Task: estimate the r2SCAN result for HfRh₆As₄ (P6̄m2).
Answer: Hf 5d orbital occupancy per atom 2.8, hafnium 5d band centre (filled states only, Fermi level at zero) -3.26 eV, Rh 4d orbital occupancy per atom 8.2, rhodium 4d band centre (filled states only, Fermi level at zero) -3.03 eV, As 4s orbital occupancy per atom 1.5 and arsenic 4s band centre (filled states only, Fermi level at zero) -12.66 eV

Task: estimate the r²SCAN + SOC result for K₂NbO₃F (I4mm).
Answer: spin splitting of the valence band 0.00 meV and spin splitting of the conduction band 0.00 meV

Q: What does r²SCAN+rVV10 shifted to the HSE06 gap give for C2H5N3OS (P21/c)?
A: The index of refraction at 589 nm for light polarized 12° from the c-axis is 1.72, the refractive index for 589 nm light polarised parallel to the b-axis is 1.79 and the refractive index at 589 nm in a direction 20° from the a axis is 1.87.

Q: What does r2SCAN give for CsCo₂As₂ (I4/mmm)?
A: The principal EFG component Vzz at the Cs site is -11.3 ×10²¹ V/m², the EFG asymmetry (Cs) is 0.00, the absolute value of the nuclear quadrupole coupling constant of cesium is 0.935 MHz, the highest Cs NQR frequency is 0.200 MHz, the principal EFG component Vzz at the Co site is -1.62 ×10²¹ V/m² and the EFG asymmetry (Co) is 0.00.